Computed values

compound	space group	case	theory	result
Al₄GeO₈	No. 12	-	PBE	electron effective mass m* 0.41 mₑ
MgSn5O6	Pm	at 5 GPa	r2SCAN+D3(BJ)	longest Mg bond length in the first coordination shell 2.001 Å; dilatation ΔV/V -11.20 %
Si3Ge2Sn	P3m1	-	PBEsol	lattice parameter along the a axis 4.016 Å; c-axis lattice parameter 9.905 Å; calculated density 4.180 g/cm^3; average distance from each atom to its closest neighbor 2.427 Å
ordered Sc₀.₅Ga₀.₅N	No. 166	uniaxial strain ε = +1.5% along [11-20]	PBEsol	atomic volume 10 Å3/atom